DFT results

r2SCAN+U run on MnCrBO4 [Pnma] finished: maximum magnetic moment on an individual atom = 4.20 μ_B, net magnetization = 0.00 T, energy by which FM order is favored over the best competing order = -24.4 meV per magnetic atom
r2SCAN+U run on Na6Co2O5 [P4_2/mnm] finished: maximum magnetic moment on an individual atom = 2.31 μ_B, net magnetization = 0.00 T, energy by which FM order is favored over the best competing order = -81 meV per magnetic atom
r2SCAN+U run on Ni2Ga2O5 [C2] (remark: the magnetic order is undecided) finished: maximum magnetic moment on an individual atom = 1.69 μ_B, net magnetization = 0.07 T, energy by which FM order is favored over the best competing order = -57 meV per magnetic atom
r2SCAN meta-GGA run on Li5VP3 [Imm2] finished: maximum magnetic moment on an individual atom = 1.03 μ_B, net magnetization = 0.08 T, energy by which FM order is favored over the best competing order = 2 meV per magnetic atom
r2SCAN+U run on AlMo5O9 [P2/c] finished: maximum magnetic moment on an individual atom = 1.68 μ_B, net magnetization = 0.00 T
r2SCAN+U run on MnSnO4 [P2_1/c] finished: maximum magnetic moment on an individual atom = 2.61 μ_B, net magnetization = 0.00 T, energy by which FM order is favored over the best competing order = -8 meV per magnetic atom
DFT (PBEsol) run on LuVGe [I4/mmm] (remark: the magnetic order is undecided) finished: maximum magnetic moment on an individual atom = 0.06 μ_B, net magnetization = 0.05 T, magnitude of the spin polarisation P at the Fermi energy = 4 %
r2SCAN meta-GGA run on HfNbMn3Ga [P6_3mc] finished: maximum magnetic moment on an individual atom = 3.09 μ_B, net magnetization = 0.00 T, magnitude of the spin polarisation P at the Fermi energy = 0.00 %, energy by which FM order is favored over the best competing order = -135 meV per magnetic atom